Hf2FeCu (space group P4/mmm); PET-OMat-S (machine-learned potential); min. optical phonon freq. at Γ (imag. as negative): 77.23 cm⁻¹
MoFePtNi (space group I-4m2); DFT (PBEsol); min. optical phonon freq. at Γ (imag. as negative): 143.3 cm⁻¹
Hf2TaSe6 (space group C2/m); rVV10; min. optical phonon freq. at Γ (imag. as negative): 47.86 cm⁻¹
Ag2GaBS4 (space group I-4); PET-MAD-S 1.6 (machine-learned potential); min. optical phonon freq. at Γ (imag. as negative): 32.43 cm⁻¹
CaMg2Cu2 (space group C2/m); DFT (PBEsol); min. optical phonon freq. at Γ (imag. as negative): 119.6 cm⁻¹
Ag2Zn2TeO6 (space group C2/m); MACE-MPA-0 (machine-learned potential); min. optical phonon freq. at Γ (imag. as negative): 44.57 cm⁻¹
Ga3Al2N3P2 (space group R3m); DFT (PBEsol); min. optical phonon freq. at Γ (imag. as negative): 59.96 cm⁻¹
CrRh2Co (space group I4/mmm); PET-OMat-S (machine-learned potential); min. optical phonon freq. at Γ (imag. as negative): 143.4 cm⁻¹
WMo2Ru3 (space group P-6m2); DFT (PBEsol); min. optical phonon freq. at Γ (imag. as negative): 66.82 cm⁻¹
Pd2Ni2AgIn5 (space group P3m1); DFT (PBEsol); min. optical phonon freq. at Γ (imag. as negative): 53.25 cm⁻¹
Ti3TaSn2 (space group P-3m1); SevenNet-l3i5 (machine-learned potential); min. optical phonon freq. at Γ (imag. as negative): 68.91 cm⁻¹
HgZnSe2 (space group Cm); DFT (PBEsol); min. optical phonon freq. at Γ (imag. as negative): 21.94 cm⁻¹
La6RhCo2 (space group P-31m); DFT (PBEsol); min. optical phonon freq. at Γ (imag. as negative): 40.66 cm⁻¹
TeSO4 (space group Ima2); MACE-MPA-0 (machine-learned potential); min. optical phonon freq. at Γ (imag. as negative): 42.99 cm⁻¹
Mo3CoNi2Si3 (space group Imm2); DFT (PBEsol); min. optical phonon freq. at Γ (imag. as negative): 72.33 cm⁻¹
Ag8P (space group I4/mmm); PET-OMat-S (machine-learned potential); min. optical phonon freq. at Γ (imag. as negative): 65.99 cm⁻¹